{"formula": "Nb2SbO6F", "sg": "Imma", "case": "(110) surface", "xc": "r²SCAN", "surface energy [J/m²]": 0.2}
{"formula": "pyrite-type MnTe2", "sg": "Pa-3", "expt.": "ordered moment = 5 μB (cubic, for Mn, 4.2 K)", "xc": "r²SCAN", "maximum magnetic moment on an individual atom [Bohr magnetons]": 4.40, "magnetic polarization J [T]": 0.00, "magnitude of the spin polarisation P at the Fermi energy [%]": 0.00, "energy of the lowest non-ferromagnetic order relative to the ferromagnetic state [meV per magnetic atom]": -97}
{"formula": "Zn3MnS4", "sg": "P-4m2", "xc": "r²SCAN", "shear modulus of elasticity [GPa]": 30, "Young's modulus of elasticity [GPa]": 79}
{"formula": "Nb4V2Si5", "sg": "Ibam", "xc": "PBEsol+DMFT at 600 K with a fixed double counting, paramagnetic", "paramagnetic DMFT band gap [eV]": 0.0, "DMFT mass enhancement": 1.16, "γ per formula unit (DMFT) [mJ/(mol K²)]": 19.1, "maximum root-mean-square z component of the instantaneous local moment in DMFT [Bohr magnetons]": 1.84, "max. long-lived local moment mz (DMFT, PM phase) [Bohr magnetons]": 0.20}